Calculated properties

Compound & Symmetry & Case & Method & Remark & Result \\
\hline
CH adsorbed on Si-terminated TaSi2(10-12) precovered with 7.9 Si per nm² & - & 1.53 nm² cell & optB88-vdW//rev-vdW-DF2 & the same calculation in rev-vdW-DF2 missed its lab check on clean surfaces & formation energy (against CH4(g) and H2(g)) 0.92 eV; change in adsorption energy from the clean surface (positive if weaker) 0.23 eV \\
bare Cu(100) substrate & - & ordered monolayer of the alcohol C8H18O (R-OH → RO* + ½ H2, R = octyl), 2-molecule cell, 4.51 molecules/nm² & rev-vdW-DF2 & this kind of calculation missed its lab check; such changes were mostly too negative & change in work function on coating -1.53 eV \\
amorphous ternary oxide containing indium and zinc in a mole ratio of 2 to 1 & - & O atom (bonded to 3 In and 1 Zn; 2.45 Å from the defect) at two interstitial H from a split H2 (charge 0; as one H on metal and a hydroxyl; the metals nearest to either H are Zn at 1.8 Å, In at 2.0 Å, Zn at 2.5 Å, In at 2.6 Å and In at 2.6 Å) & LAK on r2SCAN geometries & such values missed their lab check; a learned potential made the glass & quadrupole coupling C_Q of ¹⁷O 2.39 MHz \\
the reaction Al(iPr-amd)I* → Al(iPr-amd)* + I* on Al-terminated Ni2Al3(10-11) & - & iPr-amd: N,N'-diisopropylacetamidinate & rev-vdW-DF2 & - & Al-I distance in the transition state (breaking bond) 3.08 Å; magnitude of the transition state's imaginary frequency (rigid slab) 66 cm-1; net Bader charge on the adsorbate in the transition state -0.61 e; zero-point correction to the forward barrier 0.01 eV \\
molybdenum (110) (clean starting surface, added hydrogen coverage 14.3 nm⁻²) & - & recoil ejection of H from the surface, hydrogen at the very top of the slab, attached through 3 H–Mo bonds, recoiling perpendicularly outward, 0 K, 0.84 nm² cell & r2SCAN+rVV10 on r2SCAN geometries & the same calculation in r2SCAN missed its lab check on differences between elements' cohesive energies & frozen-atom removal energy (to take neutral H far away with every atom frozen) 3.21 eV \\
bare tetragonal W2N(001), of the β-Mo2N type & - & etch step *NH + HCl(g) → Cl (on 2 W) + *NH-H (HCl splitting its H-Cl bond; once the site has reacted with 1 HCl), 1.46 nm² cell & rev-vdW-DF2//r2SCAN+rVV10 & not checked against measurements; a barrierless path may exist; a higher saddle may lie on the way; a lower path may exist; its electronic state is in doubt; the product is barely a minimum; the reference surface relaxed to a lower form; the saddle covers only a later part of the step; the saddle covers only part of the step; the surface is metastable, as it has a lower form & reverse barrier -0.01 eV \\
In2O3 in the amorphous state & - & O atom (bonded to 3 In; 2.96 Å from the defect) at two interstitial H from a split H2 (charge 0; as one H on metal and a hydroxyl; the metals nearest to either H are In at 1.9 Å, In at 2.1 Å, In at 2.6 Å, In at 2.6 Å and In at 3.1 Å) & r2SCAN & not checked against measurements; a learned potential made the glass; includes a lasting rearrangement of the glass; with the core hole its sign may differ & initial-state O 1s binding-energy shift (relative to its element's mean in the defect-free film) -0.07 eV; initial-state O 1s binding-energy shift (relative to the same atom without the defect) -0.18 eV \\
hafnium carbide & #225 & cleavage along the (110) plane, stepped cut, 4.64 × 6.56 Å cell & r2SCAN & not checked against measurements & relaxed work of separation (both faces together, for the lowest structure found in r2SCAN) 5.79 J/m² \\
unbroken Si-O bond near the interface between amorphous SiO2 and β-Ga2O3(-201) & - & 1.7 Å into the amorphous SiO2 from interface 1, total charge 0, reaction: Si-O + HF → Si-F + H-O & HISS & one path at one site in one model; the bonds that change differ from those named; an end point may not be fully relaxed; the top is that of the reactants' approach, before the bond breaks; the reactants have a lower arrangement; not checked against measurements & forward barrier 0.91 eV \\
amorphous In-Ga-Zn-O (In:Ga:Zn = 2:1:1) & - & Zn atom (bonded to 4 O and 1 H; to 4 O without the defect; 2.07 Å from the defect) at an O vacancy holding one H (charge -1; as H on metal; the missing O was bonded to 1 Ga and 2 Zn; nearest metals Zn at 1.6 Å, Ga at 1.6 Å, Zn at 2.6 Å, Zn at 2.7 Å and Zn at 3.4 Å) & r2SCAN & not checked against measurements; a learned potential made the glass; it may ionize in a larger cell; metals trap two of the electrons, and in HSE06 such forms are almost never as stable as charge +1; without the cell's charged background, about 0.2 eV higher per unit of positive charge; with the core hole its sign may differ & initial-state Zn 1s binding-energy shift (relative to its element's mean in the defect-free film) 0.03 eV; initial-state Zn 1s binding-energy shift (relative to the same atom without the defect) 0.03 eV \\
monoclinic ZrO2(-111) hydroxylated to 4.5 bridged OH groups/nm² & - & surface Zr atom (bonded to 6 O, and to S of the adsorbate; 1.3 Å below the adsorbate-free surface's top heavy atom) beside intact adsorbed BuSH, at a coverage of 0.75/nm² & HSE06 ΔSCF on r2SCAN+rVV10 geometries & its lab check passed, but had no case like this; at best metastable, as a reacted form is lower; a bond of the surface opens; less sure for a transition metal in a compound & core-level Zr 3d5/2 binding-energy shift (relative to the substrate's own line) 0.17 eV \\
O-doped 3C-SiC (F-43m, 7.6×10²⁰ cm⁻³, 1.56% of Si sites substituted) & - & neutral dopant superlattice, r2SCAN cell parameters of the undoped host, mm2 (C2v) symmetry at the dopant, SOC excluded & r2SCAN & not checked against measurements; one dopant per cell can't show mixed charge states & number of free carriers per dopant in the host's bands 0.00 \\
tungsten disilicide & #139 & Bi_{Si} defect, Δμi ≤ 0 and vacancy E_f ≥ 0 as the only bounds on the rich limits, no limits from other compounds & RPBE on r2SCAN geometries & not checked against measurements; may not be converged with the cell's size & solution energy (W-rich, Bi from bulk Bi) 4.08 eV; solution energy (Si-rich, Bi from bulk Bi) 4.54 eV \\
zinc-blende ZnTe & - & Co_{Zn} defect, global-minimum configuration found for each charge state & r2SCAN & not checked against measurements & isotropic principal value of the elastic dipole (positive if it expands the crystal) (charge 0) -1.2 eV \\
the reaction Pt(CH3)2(CO)2* → Pt(CH2)(CH3)(CO)2* + H* on Si-terminated PtSi(011) (axes b < a < c) precovered with 17.7 Pt per nm² & - & 1.58 nm² cell & RPBE//rev-vdW-DF2 & the surface itself rearranges; only an estimate, as no saddle converged & energy of the transition state relative to the gas-phase reactant -0.19 eV \\
adsorbate-free Au(111) & - & reaction MoO2Cl2 → MoO2Cl* + Cl* (dissociative adsorption), 1.16 nm² surface cell & rev-vdW-DF2//r2SCAN+rVV10 & r2SCAN+rVV10 missed its lab check on barriers; a higher saddle may lie on the way; the saddle covers only a later part of the step; the saddle covers only part of the step & reverse barrier 0.06 eV \\
SiMe3(NMe2) adsorbed on bare Ge(111), with adatoms and rest atoms (2×2) & - & 0.60 intact molecules per nm² & HSE06-D3//r2SCAN+rVV10 & the same calculation in r2SCAN+rVV10 missed its lab check & adsorption energy (negative if bound) -1.09 eV \\
gaseous IrCl4 & - & name: iridium tetrachloride & binary-encounter-Bethe (BEB) theory on G0W0 levels//ωB97X-D3(BJ) & not checked against measurements & peak total electron-impact ionization cross section 19.3 Å²; electron energy at the peak of the ionization cross section 70 eV \\
alpha-quartz silica & #154 & S_{O}–V_{Si}, charge +1, spin 1/2, about C1 symmetry, nucleus: O with 2 Si at 1.61 to 1.62 Å, 3.5 Å from the atom with the most spin & HSE06 & this charge is never the stable one & principal ¹⁷O hyperfine value (smallest in size) -5.59 MHz; principal ¹⁷O hyperfine value (middle in size) -5.62 MHz; principal ¹⁷O hyperfine value (largest in size) -8.29 MHz; core-polarization part of the isotropic ¹⁷O hyperfine coupling 0.45 MHz \\
amorphous InGaZnO4 with 6.9 OH/nm² & - & band of the O-H stretch of OH bonded to Ga (one mode per cell) at the reacting site after the step O-H* + AlMe3 → O-AlMe2* + CH4, cell area 1.2 nm² & PBEsol & not checked against measurements; one small patch, and a learned potential made the glass; the product may have lower forms & infrared intensity (per cell, field normal to the surface) 5.7 km/mol \\
HfZrO4 & Pc & Mg on Hf's site next to a vacancy of O, polar orthorhombic phase, Hf and Zr in alternate (001) planes, charge -1, spin 1/2, on the O site with 2 Hf and 1 Zr at a mean 2.11 Å, about C1 symmetry, nucleus: Mg with 5 O at 2.09 to 2.19 Å, part of the defect, 3.97 Å from the atom with the most spin & DD-PBE0 on HSE06 geometries & the isotropic part lacks core polarization & isotropic ²⁵Mg hyperfine coupling a -11.1 MHz; axial ²⁵Mg hyperfine coupling b (A∥ = a + 2b) -0.79 MHz \\
perovskite NaTaO3 & - & (110) film at 0% biaxial strain, space group P-1, pseudocubic axes a ≤ b, single domain at 0 K and fixed strain & LDA & the same calculation in r2SCAN+rVV10 missed its lab check; the soft mode is very sensitive to the pseudopotentials & permittivity between fields of ±1 MV/cm (normal to the film) 107; polarization induced by 1 MV/cm (normal to the film) 9.39 μC/cm²; energy density stored at 1 MV/cm (normal to the film) 4.52 J/cm³ \\
HfO2 & Pca21 & C on O's site next to Ta on Hf's site, charge 0, spin 1/2, on the O site with 3 Hf at a mean 2.10 Å, about C1 symmetry, nucleus: O with 3 Hf at 2.04 to 2.14 Å, 2.73 Å from the atom with the most spin & DD-PBE0 on HSE06 geometries & this charge is never the stable one; the electron may be partly the host's own & isotropic ¹⁷O hyperfine coupling a -16.3 MHz; axial ¹⁷O hyperfine coupling b (A∥ = a + 2b) -5.99 MHz; quadrupole coupling eQVzz/h of ¹⁷O 1.77 MHz; net spin on the atom (in its Voronoi cell) 0.039 electrons \\
amorphous In-Ga oxide (In:Ga = 2:1) & - & H atom (of a hydroxyl; nearest O at 0.968 and 2.29 Å; its O has In at 2.18 Å (which has 5 O), In at 2.18 Å (6 O)) at interstitial H (charge -1; as a hydroxyl; nearest metals In at 2.5 Å, In at 2.6 Å, In at 2.7 Å, Ga at 2.8 Å and Ga at 3.1 Å) & LAK on r2SCAN geometries & such values missed their lab check, which had only other elements; a learned potential made the glass; metals trap two of the electrons, and in HSE06 such forms are almost never as stable as charge +1; includes a lasting rearrangement of the glass & quadrupole coupling C_Q of ²H 0.297 MHz; field-gradient asymmetry η 0.08 \\
3C-silicon carbide & #216 & C_{Si}–V_{Si}, 3C polytype, charge -1, spin 3/2, about Cs symmetry, nucleus: C with 1 C at 1.57 Å and 2 Si at 1.89 Å, with the most spin & r2SCAN on HSE06 geometries & - & net spin on the atom (in its Voronoi cell) 0.717 electrons \\
CH3CHO adsorbed on the Al-terminated NiAl(100) surface & - & - & RPBE//rev-vdW-DF2 & the same calculation in rev-vdW-DF2 missed its lab check on binding energies & harmonic free energy of adsorption at 10 Pa (200 °C) -0.26 eV; harmonic free energy of adsorption at 10 Pa (300 °C) 0.02 eV; harmonic free energy of adsorption at 10 Pa (400 °C) 0.30 eV \\
rupture of the Si-O bond in the BSG cluster model Si(OH)3-OB(OH)2 by 2HF (aq) & - & associative route in 1 M pre-associated etchant with 3 extra explicit solvent waters & LC-ωPBE-D3(BJ)/SMD//B3LYP-D4 & this method missed its lab check & Gibbs energy barrier at 25 °C (largest rise from the reactants or any minimum reached first) 59.4 kJ/mol; log10 of the Eyring rate per bond in s⁻¹ (25 °C, 1 mol/L of preassociated etchant) 2.4 \\
O vacancy near the interface of amorphous SiO2 on monolayer MoS2 & - & 4.5 Å into the amorphous SiO2 from interface 1, total charge 0, reaction: Si-Si + H2 → Si-H + H-Si & r2SCAN+rVV10 & one path at one site in one model; may include a change elsewhere in the stack; only H's modes are counted; not checked against measurements & zero-point correction to the forward barrier (with hydrogen) 0.073 eV; zero-point correction to the forward barrier (with deuterium) 0.052 eV; zero-point correction to the reverse barrier (with hydrogen) -0.118 eV; zero-point correction to the reverse barrier (with deuterium) -0.084 eV; zero-point correction to the reaction energy (with hydrogen) 0.191 eV; zero-point correction to the reaction energy (with deuterium) 0.135 eV \\
bilayer of WSiGeN4 (N-Si-N-W-N-Ge-N from the bottom) sliding from AbBcBbA BaAcAaB to AbBcBbA CbBaBbC stacking & - & bottom-up stacking notation, uppercase anions & HSE06-D3(BJ) on r2SCAN+rVV10 geometries & not checked against measurements & change in the electrostatic potential step (vacuum above minus below) 89.1 mV; switchable 2D polarization (half the magnitude of the change in the vertical dipole per area) 0.395 pC/m \\
aqueous Si(OH)F2-OSiH3 + OH⁻ reaction (Si–O cleavage, SiO2 cluster model) & - & with 2 extra explicit water molecules and 1 M etchant, via an associative route & ωB97M-V/C-PCM//B3LYP-D4 & this method missed its lab check & Gibbs energy of the reactant complex relative to the separated reactants (25 °C) -54.1 kJ/mol; Gibbs energy of the first transition state relative to the separated reactants (Si-O forms and 2 H transfers, 25 °C) -9.0 kJ/mol; Gibbs energy of the intermediate relative to the separated reactants (adduct, 25 °C) -78.0 kJ/mol; Gibbs energy of the second transition state relative to the separated reactants (Si-O breaks, 25 °C) -23.9 kJ/mol; Gibbs energy of the product complex relative to the separated reactants (25 °C) -65.4 kJ/mol \\
individual Hf atom on the (110) surface of Al & - & - & RPBE & the same calculation in r2SCAN+rVV10 missed its lab check on metal adatoms; the adatom is metastable, as it's lower once it enters or rearranges the surface & adsorption energy from the free atom (negative if bound) -4.921 eV \\
rutile GeO2 & P42/mnm & Al on Ge's site next to Ga on Ge's site, charge 0, spin 1, about Cs symmetry, nucleus: Ge with 6 O at 1.83 to 1.95 Å, 1.95 Å from the atom with the most spin & r2SCAN on HSE06 geometries & the isotropic part lacks core polarization & isotropic ⁷³Ge hyperfine coupling a 4.71 MHz; axial ⁷³Ge hyperfine coupling b (A∥ = a + 2b) 0.16 MHz \\